Q: What does harmonic transition-state theory on RPBE//rev-vdW-DF2 give for bond cleavage in Si2H6* to yield SiH3SiH2* and H* on Rh(111) with an acetylacetonate adlayer of 1.9 ligands nm⁻² (1.57 nm² cell, acac: acetylacetonate) (remark: a bond is so stretched that an adsorbate may be little more than its pieces; an adsorbed state may be short-lived; the saddle is mainly another motion than the bond's breaking)?
A: The log10 kb (s⁻¹ per site, unit coverages) at 300 °C is -24.1.

Task: estimate the harmonic transition-state theory on r2SCAN+rVV10//rev-vdW-DF2 result for the bond scission of adsorbed SiH2F that gives SiHF* and H* on ruthenium (0001) (remark: the same calculation in rev-vdW-DF2 missed its lab check on barriers; a bond is so stretched that an adsorbate may be little more than its pieces).
Answer: log10 kb (s⁻¹ per site, unit coverages) at 300 °C 11.6

Q: What does harmonic transition-state theory on RPBE//rev-vdW-DF2 give for the cleavage of surface-bound SiN into adsorbed N and Si atoms on the Ni/Si-terminated (111) facet of NiSi (remark: a lower minimum than the products' lies just after the saddle)?
A: The log10 kb (s⁻¹ per site, unit coverages) at 300 °C is 2.8.

Q: What does harmonic transition-state theory on RPBE//rev-vdW-DF2 give for the reaction MoF6* + Al* → MoF5* + AlF* on the Mo(110) surface (remark: the barrier may be too low, as DFT didn't follow the whole path)?
A: The log10 kb (s⁻¹ per site, unit coverages) at 300 °C is -10.2.